Computed values

crystal  system  functional  remark  log₁₀ of the forward rate constant k_f (s⁻¹) at 200 °C  log₁₀ of the forward rate constant k_f (s⁻¹) at 300 °C  log₁₀ of the forward rate constant k_f (s⁻¹) at 400 °C  base-10 logarithm of the per-site reverse rate constant in s⁻¹ at 300 °C and unit coverages
H₂O* → OH* + H* on Rh(111) with 1.3 hfac ligands per nm² preadsorbed  1.57 nm² cell, hfac: hexafluoroacetylacetonate  harmonic transition-state theory on rev-vdW-DF2  this method missed its lab check on clean surfaces' barriers  1.7  3.8  5.2  6.2